Within DFT-r2SCAN, an In atom (bonded to 5 O; to 6 O without the defect; 2.46 Å from the defect) at an O vacancy (charge +2; the missing O was bonded to 2 In and 1 Zn; nearest metals Zn at 2.1 Å, In at 2.5 Å, In at 2.5 Å, Zn at 2.6 Å and In at 3.4 Å) in amorphous In-Zn oxide (In:Zn = 5:1) (remark: not checked against measurements; a learned potential made the glass; without the cell's charged background, about 0.2 eV higher per unit of positive charge; with the core hole its sign may differ) is found to have an initial-state In 1s binding-energy shift (relative to its element's mean in the defect-free film) of 0.15 eV and an initial-state In 1s binding-energy shift (relative to the same atom without the defect) of 0.09 eV. An In atom (bonded to 5 O; 3.33 Å from the defect) at interstitial H (charge -1; as H on metal; nearest metals Zn at 1.7 Å, In at 2.0 Å, Zn at 2.5 Å, In at 3.1 Å and In at 3.3 Å) in In-Zn-O in the amorphous phase (In:Zn at. ratio 2:1) was studied in DFT-r2SCAN (remark: not checked against measurements; a learned potential made the glass; usually not the lowest form at this charge; includes a lasting rearrangement of the glass; without the cell's charged background, about 0.2 eV higher per unit of positive charge; with the core hole its sign may differ), where its initial-state In 1s binding-energy shift (relative to its element's mean in the defect-free film) equals -0.27 eV and its initial-state In 1s binding-energy shift (relative to the same atom without the defect) equals -0.02 eV. An In atom (neighbours O at 2.04, 2.07, 2.13, 2.23, 2.33 and 2.59 Å; nearest metal Ga at 3.15 Å; 2.71 Å from the defect) at interstitial H (charge +1; as a hydroxyl; nearest metals Ga at 2.5 Å, Ga at 2.7 Å, Ga at 2.7 Å, In at 2.7 Å and Ga at 3.3 Å) in In-Ga-O in the amorphous phase (In:Ga at. ratio 1:2) was studied in DFT-r2SCAN (remark: not checked against measurements; a learned potential made the glass; without the cell's charged background, about 0.2 eV higher per unit of positive charge; with the core hole its sign may differ), where its initial-state In 1s binding-energy shift (relative to its element's mean in the defect-free film) equals -0.03 eV and its initial-state In 1s binding-energy shift (relative to the same atom without the defect) equals 0.19 eV. Within DFT-r2SCAN, an In atom (neighbours O at 2.09, 2.21, 2.21, 2.23 and 2.37 Å; H at 1.88 Å; nearest metal Zn at 2.95 Å; 1.88 Å from the defect) at an O vacancy holding one H (charge -1; as H on metal; the missing O was bonded to 2 In, 1 Ga and 1 Zn; nearest metals In at 2.0 Å, In at 2.2 Å, Zn at 2.5 Å, Ga at 3.0 Å and Zn at 3.1 Å) in amorphous In-Ga-Zn oxide (In:Ga:Zn = 2:1:3) (remark: not checked against measurements; a learned potential made the glass; metals trap two of the electrons, and in HSE06 such forms are almost never as stable as charge +1; without the cell's charged background, about 0.2 eV higher per unit of positive charge; with the core hole its sign may differ) is found to have an initial-state In 1s binding-energy shift (relative to its element's mean in the defect-free film) of 0.24 eV and an initial-state In 1s binding-energy shift (relative to the same atom without the defect) of 0.29 eV. Within DFT-r2SCAN, an In atom (bonded to 6 O; 4.00 Å from the defect) at an O vacancy holding one H (charge -1; as H on metal; the missing O was bonded to 1 In and 2 Zn; nearest metals Zn at 1.7 Å, Zn at 1.9 Å, In at 2.1 Å, Zn at 3.3 Å and Zn at 3.5 Å) in amorphous In-Zn oxide (In:Zn = 1:1) (remark: not checked against measurements; a learned potential made the glass; it may ionize in a larger cell; metals trap two of the electrons, and in HSE06 such forms are almost never as stable as charge +1; without the cell's charged background, about 0.2 eV higher per unit of positive charge; with the core hole its sign may differ) is found to have an initial-state In 1s binding-energy shift (relative to its element's mean in the defect-free film) of -0.37 eV and an initial-state In 1s binding-energy shift (relative to the same atom without the defect) of 0.05 eV. Within DFT-r2SCAN, an In atom (with a share of the trapped electrons; neighbours O at 2.21, 2.29, 2.35, 2.39 and 2.44 Å; nearest metal In at 3.02 Å; 3.25 Å from the defect) at an O vacancy holding one H (charge -1; as H on metal; the missing O was bonded to 2 In, 1 Ga and 1 Zn; nearest metals Zn at 1.8 Å, Ga at 2.0 Å, In at 2.2 Å, In at 2.6 Å and In at 3.3 Å) in amorphous oxide with a metal composition of In:Ga:Zn = 3:2:1 (remark: not checked against measurements; a learned potential made the glass; it may ionize in a larger cell; metals trap two of the electrons, and in HSE06 such forms are almost never as stable as charge +1; includes a lasting rearrangement of the glass; without the cell's charged background, about 0.2 eV higher per unit of positive charge; with the core hole its sign may differ) is found to have an initial-state In 1s binding-energy shift (relative to its element's mean in the defect-free film) of 0.54 eV and an initial-state In 1s binding-energy shift (relative to the same atom without the defect) of -0.06 eV. An In atom (bonded to 6 O; 3.97 Å from the defect) at an O vacancy (charge 0; the missing O was bonded to 1 In and 2 Ga; nearest metals In at 1.5 Å, Ga at 1.6 Å, Ga at 2.4 Å, Zn at 2.7 Å and In at 3.4 Å) in amorphous In-Ga-Zn oxide (In:Ga:Zn = 3:1:1) was studied in DFT-r2SCAN (remark: not checked against measurements; a learned potential made the glass; with the core hole its sign may differ), where its initial-state In 1s binding-energy shift (relative to its element's mean in the defect-free film) equals -0.33 eV and its initial-state In 1s binding-energy shift (relative to the same atom without the defect) equals 0.11 eV. Within DFT-r2SCAN, an In atom (bonded to 5 O; to 6 O without the defect; 2.26 Å from the defect) at an O vacancy (charge 0; the missing O was bonded to 3 In and 1 Ga; nearest metals In at 1.9 Å, In at 2.1 Å, In at 2.3 Å, Ga at 2.9 Å and Zn at 3.3 Å) in amorphous oxide with a metal composition of In:Ga:Zn = 3:1:2 (remark: not checked against measurements; a learned potential made the glass; with the core hole its sign may differ) is found to have an initial-state In 1s binding-energy shift (relative to its element's mean in the defect-free film) of 0.14 eV and an initial-state In 1s binding-energy shift (relative to the same atom without the defect) of 0.28 eV. An In atom (bonded to 6 O; 2.73 Å from the defect) at an O vacancy holding two H (charge +2; as one H on metal and a hydroxyl; the missing O was bonded to 3 In and 1 Ga; nearest metals In at 2.1 Å, Ga at 2.2 Å, In at 2.2 Å, In at 2.5 Å and In at 3.4 Å) in In-Ga-O in the amorphous phase (In:Ga at. ratio 3:1) was studied in DFT-r2SCAN (remark: not checked against measurements; a learned potential made the glass; without the cell's charged background, about 0.2 eV higher per unit of positive charge; with the core hole its sign may differ), where its initial-state In 1s binding-energy shift (relative to its element's mean in the defect-free film) equals 0.25 eV and its initial-state In 1s binding-energy shift (relative to the same atom without the defect) equals 0.39 eV. Within DFT-r2SCAN, an In atom (bonded to 5 O; 2.84 Å from the defect) at an O vacancy (charge 0; the missing O was bonded to 2 In, 1 Ga and 1 Zn; nearest metals In at 1.9 Å, Ga at 2.2 Å, Zn at 2.4 Å, In at 2.8 Å and Ga at 3.5 Å) in amorphous oxide with a metal composition of In:Ga:Zn = 2:3:1 (remark: not checked against measurements; a learned potential made the glass; with the core hole its sign may differ) is found to have an initial-state In 1s binding-energy shift (relative to its element's mean in the defect-free film) of 0.64 eV and an initial-state In 1s binding-energy shift (relative to the same atom without the defect) of 0.40 eV. Within DFT-r2SCAN, an In atom (bonded to 5 O; 3.99 Å from the defect) at interstitial H (charge +1; as a hydroxyl; nearest metals In at 2.3 Å, Ga at 2.4 Å, Ga at 2.7 Å, In at 3.0 Å and In at 3.2 Å) in In-Ga-O in the amorphous phase (In:Ga at. ratio 2:1) (remark: not checked against measurements; a learned potential made the glass; without the cell's charged background, about 0.2 eV higher per unit of positive charge; with the core hole its sign may differ) is found to have an initial-state In 1s binding-energy shift (relative to its element's mean in the defect-free film) of 0.06 eV and an initial-state In 1s binding-energy shift (relative to the same atom without the defect) of 0.01 eV. Within DFT-r2SCAN, an In atom (bonded to 6 O; 3.53 Å from the defect) (the higher in shift of 2 such) at an O vacancy with one H 2.7 Å away (charge -1; as H on metal; the missing O was bonded to 1 In, 1 Ga and 1 Zn; the metals nearest to the vacant site are In at 1.3 Å, Ga at 1.6 Å, Zn at 2.7 Å, In at 3.1 Å and Ga at 3.4 Å) in amorphous InGaZnO<sub>4</sub> quenched at 270 K/ps (remark: not checked against measurements; a learned potential made the glass; metals trap two of the electrons, and in HSE06 such forms are almost never as stable as charge +1; without the cell's charged background, about 0.2 eV higher per unit of positive charge; with the core hole its sign may differ) is found to have an initial-state In 1s binding-energy shift (relative to its element's mean in the defect-free film) of 0.39 eV and an initial-state In 1s binding-energy shift (relative to the same atom without the defect) of 0.19 eV.